DFT results

| formula | symmetry | system | theory | E(ε) − E(0) [meV atom⁻¹] | average of the two in-plane principal stresses (tension taken as positive) [GPa] |
|---|---|---|---|---|---|
| rhombohedral ordered AlP<sub>0.5</sub>As<sub>0.5</sub> | R3m, no. 160 | +4.5% biaxial strain parallel to (0001) | GFN1-xTB (tight binding) | 35.22 | 5.414 |
| tetragonal MgVPCl | P4/mmm, no. 123 | -1.5% biaxial strain parallel to (001) | PBE | 3.969 | -2.632 |